[VASP (PBEsol, Makov-Payne)] complex of a 4-fold coordinated vacancy with neighboring Nb and Al atoms in HfO2 for Δμ(O) = −4 eV: thermal ionisation energy of the first trapped electron = 1.58 eV, lattice relaxation energy for the first electron = 0.951 eV, U_eff = 0.391 eV